Simulation summary

Ba₃H₄S₅ (#164); r2SCAN+rVV10; electrons per atom (filled shells, Ba 5p) 6.0; band centre from the valence band top (filled shells, Ba 5p) -11.54 eV; electrons per atom (filled shells, H 1s) 0.6; band centre from the valence band top (filled shells, H 1s) -5.54 eV; electrons per atom (filled shells, S 3p) 5.1; band centre from the valence band top (filled shells, S 3p) -1.23 eV
ordered RbLiPSe₃ (#12); r2SCAN+rVV10; electrons per atom (filled shells, Rb 4p) 6.0; band centre from the valence band top (filled shells, Rb 4p) -10.77 eV; electrons per atom (filled shells, P 3p) 3.0; electrons per atom (filled shells, Se 4p) 4.7; band centre from the valence band top (filled shells, Se 4p) -2.11 eV
SrGa4Sn2 (C2/c); DFT-r2SCAN; electrons per atom (filled shells, Sn 5p) 2.5; band centre from the Fermi level (filled shells, Sn 5p) -3.21 eV
AsCo₂Sc₅ (#140); DFT-r2SCAN; electrons per atom (filled shells, Sc 3d) 1.9; band centre from the Fermi level (filled shells, Sc 3d) -1.65 eV; electrons per atom (filled shells, Co 3d) 7.9; band centre from the Fermi level (filled shells, Co 3d) -1.96 eV; electrons per atom (filled shells, As 4s) 1.6; band centre from the Fermi level (filled shells, As 4s) -11.55 eV
Au₂GaLa₈ (#12); DFT-r2SCAN; electrons per atom (filled shells, Ga 4s) 1.2; band centre from the Fermi level (filled shells, Ga 4s) -5.96 eV; electrons per atom (filled shells, Ga 4p) 2.1; band centre from the Fermi level (filled shells, Ga 4p) -1.44 eV
AgMg₆Sc₃ (#11); DFT-r2SCAN; electrons per atom (filled shells, Sc 3d) 2.1; band centre from the Fermi level (filled shells, Sc 3d) -0.96 eV; electrons per atom (filled shells, Ag 4d) 9.9; band centre from the Fermi level (filled shells, Ag 4d) -5.24 eV
Li₂Al₂Si₃O₁₀·2H₂O (#43); DFT-r2SCAN; electrons per atom (filled shells, Al 3p) 0.7; band centre from the valence band top (filled shells, Al 3p) -3.35 eV; electrons per atom (filled shells, H 1s) 0.4; band centre from the valence band top (filled shells, H 1s) -6.47 eV; electrons per atom (filled shells, Si 3p) 0.9; band centre from the valence band top (filled shells, Si 3p) -4.04 eV
BiSbTi₆ (#38); DFT-r2SCAN; electrons per atom (filled shells, Ti 3d) 3.0; band centre from the Fermi level (filled shells, Ti 3d) -1.32 eV; electrons per atom (filled shells, Bi 6s) 1.6; band centre from the Fermi level (filled shells, Bi 6s) -12.32 eV; electrons per atom (filled shells, Bi 6p) 3.8; band centre from the Fermi level (filled shells, Bi 6p) -4.09 eV
AuBa₂Pt (#225); DFT-r2SCAN; electrons per atom (filled shells, Ba 5p) 6.0; band centre from the Fermi level (filled shells, Ba 5p) -14.15 eV; electrons per atom (filled shells, Pt 5d) 9.5; band centre from the Fermi level (filled shells, Pt 5d) -2.56 eV; electrons per atom (filled shells, Au 5d) 9.8; band centre from the Fermi level (filled shells, Au 5d) -4.78 eV
CaGe₂IrLa (#12); DFT-r2SCAN; electrons per atom (filled shells, La 5d) 2.0; band centre from the Fermi level (filled shells, La 5d) -2.55 eV; electrons per atom (filled shells, La 4f) 0.2; band centre from the Fermi level (filled shells, La 4f) -1.53 eV; electrons per atom (filled shells, Ir 5d) 8.2; band centre from the Fermi level (filled shells, Ir 5d) -2.46 eV
C₄H₁₄N₂O₆S₂Zn (#15); r2SCAN+rVV10; electrons per atom (filled shells, C 2p) 3.0; band centre from the valence band top (filled shells, C 2p) -5.13 eV; electrons per atom (filled shells, O 2p) 5.0; band centre from the valence band top (filled shells, O 2p) -3.46 eV; electrons per atom (filled shells, S 3p) 2.1; band centre from the valence band top (filled shells, S 3p) -5.12 eV
BLaRh₃Sn (#63); DFT-r2SCAN; electrons per atom (filled shells, La 5d) 1.9; band centre from the Fermi level (filled shells, La 5d) -2.43 eV; electrons per atom (filled shells, La 4f) 0.2; band centre from the Fermi level (filled shells, La 4f) -1.56 eV; electrons per atom (filled shells, Rh 4d) 8.3; band centre from the Fermi level (filled shells, Rh 4d) -2.61 eV
GeMn₂NY (#63); DFT-r2SCAN; electrons per atom (filled shells, Y 4d) 1.8; band centre from the Fermi level (filled shells, Y 4d) -3.32 eV; electrons per atom (filled shells, Mn 3d) 5.6; band centre from the Fermi level (filled shells, Mn 3d) -3.02 eV; electrons per atom (filled shells, Ge 4s) 1.4; band centre from the Fermi level (filled shells, Ge 4s) -9.65 eV
Y2MoCoSi2C (Cm); DFT-r2SCAN; electrons per atom (filled shells, Y 4d) 2.1; electrons per atom (filled shells, Mo 4d) 5.4; band centre from the Fermi level (filled shells, Mo 4d) -2.87 eV; electrons per atom (filled shells, Co 3d) 7.9; band centre from the Fermi level (filled shells, Co 3d) -2.15 eV; electrons per atom (filled shells, Si 3p) 3.0
AsCl₂Hg₂ (#12); r2SCAN+rVV10; electrons per atom (filled shells, Hg 5d) 9.9; band centre from the valence band top (filled shells, Hg 5d) -5.81 eV; electrons per atom (filled shells, As 4s) 1.7; band centre from the valence band top (filled shells, As 4s) -10.70 eV; electrons per atom (filled shells, As 4p) 3.8; band centre from the valence band top (filled shells, As 4p) -2.71 eV
Au₂Pd₃Pt (#123); DFT-r2SCAN; electrons per atom (filled shells, Pd 4d) 9.3; band centre from the Fermi level (filled shells, Pd 4d) -2.35 eV; electrons per atom (filled shells, Pt 5d) 8.9; band centre from the Fermi level (filled shells, Pt 5d) -3.05 eV; electrons per atom (filled shells, Au 5d) 9.7; band centre from the Fermi level (filled shells, Au 5d) -4.05 eV